Simulation summary

According to r²SCAN+rVV10, cesium neodymium cadmium telluride (CsNdCdTe₃) (Cmcm) (remark: 4f levels left out) has a band gap pressure coefficient of -112 meV/GPa, a computed derivative of the band gap with respect to ln V of 2.16 eV, a computed dE_g^dir/d ln V of 1.00 eV and a bulk modulus (K) of 19.4 GPa.
According to DFT-r2SCAN, strontium calcium fluoride (SrCaF₄) (I4₁/amd) has a band gap pressure coefficient of 68.7 meV/GPa, a computed derivative of the band gap with respect to ln V of -5.59 eV, a computed dE_g^dir/d ln V of -5.59 eV and a bulk modulus (K) of 81.3 GPa.
At the r²SCAN+rVV10 level, C₁₄H₁₅NO₃ (P2₁) shows a band gap pressure coefficient of -110 meV/GPa, a computed derivative of the band gap with respect to ln V of 1.23 eV, a computed dE_g^dir/d ln V of 1.07 eV and a bulk modulus (K) of 11.2 GPa.
At the r²SCAN+rVV10 level, Cu2MnSnTe2Se2 (C2) shows a band gap pressure coefficient of 24.1 meV/GPa, a computed derivative of the band gap with respect to ln V of -1.37 eV, a computed dE_g^dir/d ln V of -1.37 eV, a fractional change in magnetic moment per fractional change in volume of 0.13 and a bulk modulus (K) of 56.7 GPa.
According to r²SCAN+rVV10, Cd(XeF2)(BF4)2 (P21/c) has a band gap pressure coefficient of -31.4 meV/GPa, a computed derivative of the band gap with respect to ln V of 0.77 eV, a computed dE_g^dir/d ln V of 0.79 eV and a bulk modulus (K) of 24.7 GPa.
According to r²SCAN+U, Ni3OF5 (Amm2) has a band gap pressure coefficient of -33.3 meV/GPa, a computed derivative of the band gap with respect to ln V of 4.09 eV, a computed dE_g^dir/d ln V of 4.09 eV, a fractional change in magnetic moment per fractional change in volume of 0.04 and a bulk modulus (K) of 123 GPa.
At the DFT-r2SCAN level, calcium silver palladium fluoride (CaAg₂PdF₆) (C2/m) shows a band gap pressure coefficient of -58.8 meV/GPa, a computed derivative of the band gap with respect to ln V of 3.02 eV, a computed dE_g^dir/d ln V of 3.02 eV and a bulk modulus (K) of 51.3 GPa.
According to DFT-r2SCAN, AgZn3(CO3)4 (C2) has a band gap pressure coefficient of 6.9 meV/GPa, a computed derivative of the band gap with respect to ln V of -0.76 eV, a computed dE_g^dir/d ln V of -0.73 eV, a fractional change in magnetic moment per fractional change in volume of -0.07 and a bulk modulus (K) of 111 GPa.
According to DFT-r2SCAN, potassium aluminum fluoride (KAlF₄) (P4/mbm) has a band gap pressure coefficient of 111 meV/GPa, a computed derivative of the band gap with respect to ln V of -6.20 eV, a computed dE_g^dir/d ln V of -6.17 eV and a bulk modulus (K) of 55.7 GPa.
According to DFT-r2SCAN, CaBe2N2 (I4/mcm) has a band gap pressure coefficient of 25.3 meV/GPa, a computed derivative of the band gap with respect to ln V of -2.51 eV, a computed dE_g^dir/d ln V of -2.87 eV and a bulk modulus (K) of 99.2 GPa.
At the DFT-r2SCAN level, lead zirconium titanium oxide (Pb₃Zr₂TiO₉) (Cm) shows a band gap pressure coefficient of 5.4 meV/GPa, a computed derivative of the band gap with respect to ln V of -0.64 eV, a computed dE_g^dir/d ln V of 1.87 eV and a bulk modulus (K) of 119 GPa.
According to r²SCAN+U, olivine-type MnCaGeO₄ has a band gap pressure coefficient of -6.0 meV/GPa, a computed derivative of the band gap with respect to ln V of 0.61 eV, a computed dE_g^dir/d ln V of 0.68 eV, a fractional change in magnetic moment per fractional change in volume of 0.05 and a bulk modulus (K) of 102 GPa.
At the r²SCAN+rVV10 level, Pb2PdBr6 (P21/c) shows a band gap pressure coefficient of -34.0 meV/GPa, a computed derivative of the band gap with respect to ln V of 0.93 eV, a computed dE_g^dir/d ln V of 0.95 eV and a bulk modulus (K) of 27.4 GPa.
According to DFT-r2SCAN, weberite-type TaY₃O₇ (C222₁) has a band gap pressure coefficient of -0.4 meV/GPa, a computed derivative of the band gap with respect to ln V of 0.06 eV and a bulk modulus (K) of 141 GPa.
At the r²SCAN+rVV10 level, C7H5Cl2NO (Cc) shows a band gap pressure coefficient of -2.3 meV/GPa, a computed derivative of the band gap with respect to ln V of 0.03 eV, a computed dE_g^dir/d ln V of 0.50 eV and a bulk modulus (K) of 11.5 GPa.
At the r²SCAN+rVV10 level, IrInH6 (C2) shows a band gap pressure coefficient of -89.6 meV/GPa, a computed derivative of the band gap with respect to ln V of 1.82 eV and a bulk modulus (K) of 20.3 GPa.